{"compound": "amorphous form of InGaZnO4", "system": "Ga atom (neighbours O at 1.81, 1.81 and 1.84 Å; nearest metal Ga at 2.99 Å; 1.78 Å from the defect) at an O vacancy (charge +1; the missing O was bonded to 2 Ga and 1 Zn; nearest metals Ga at 1.7 Å, Ga at 1.8 Å, Zn at 2.0 Å, In at 3.7 Å and Zn at 3.8 Å)", "method": "LAK on r2SCAN geometries", "remark": "a learned potential made the glass; this form is never the stable one in HSE06", "net s spin on the atom (in its PAW sphere) [electrons]": 0.038, "net p spin on the atom (in its PAW sphere) [electrons]": 0.050, "net d spin on the atom (in its PAW sphere) [electrons]": 0.011}